First-principles data

Task: estimate the PET-MAD-S 1.6 (machine-learned potential) result for a neutral Zn vacancy in SrMg4Zn in Pmma (48-atom cell, from the pure elements).
Answer: ΔEf 0.87 eV

Q: What does r2SCAN give for a neutral Se vacancy (site 3 of 3) in Zn4SSe3 in Cm (32-atom cell)?
A: The calculated largest eigenvalue gap in the neighborhood of the Fermi level is 2.237 eV and the calculated HOMO-LUMO gap is 2.237 eV.

Q: What does optB88-vdW give for a (11-20) slab of hexagonal TiIrGe in P-6m2, hexagonal (4.2 Å film)?
A: The E_vac − EF is 4.40 eV.

Q: What does r²SCAN+SOC give for Hg substituting for Zn in ScPt6Zn in P4/mmm (1 in 4)?
A: The ΔE_sub is 1.52 eV.

Q: What does OFR2 give for ZrFeRhGa in F-43m (remark: doubtful: it includes the strain energy of another functional's geometry)?
A: The ΔEf is -0.56 eV/atom.

Task: estimate the PET-OMat-S (machine-learned potential) result for trigonal Ca2SnTe3 in P-3m1, trigonal.
Answer: bulk modulus B 37 GPa

Q: What does r2SCAN give for a 2D slab of ZnPS3?
A: The electron affinity χ is 3.23 eV.

Q: What does BLYP give for tetragonal HfZr5Cu10 in I4/mmm, tetragonal (remark: doubtful: it includes the strain energy of another functional's geometry)?
A: The ΔEf is -0.12 eV/atom.

Q: What does r2SCAN give for the (110) surface of V4W3Mn in P4/mmm (6.4 Å film)?
A: The surface energy γ is 3.26 J/m^2.

Task: estimate the r²SCAN+D3(BJ) result for a neutral Te vacancy (3-fold site) in trigonal TeAs2 in P-3m1, trigonal (63-atom cell).
Answer: average outward displacement of the defect's nearest neighbors -0.096 Å and largest displacement of a host atom 0.096 Å

Task: estimate the MACE-MPA-0 (machine-learned potential) result for the (11-20) surface of YNi2Ga in R-3m (12.3 Å film).
Answer: surface energy γ 1.33 J/m^2

Task: estimate the r2SCAN result for a neutral Li vacancy (site 2 of 2) in NaLi2InF6 in R3 (40-atom cell).
Answer: total spin magnetic moment of the cell 1 Bohr magnetons and maximum site-projected spin moment 0.089 Bohr magnetons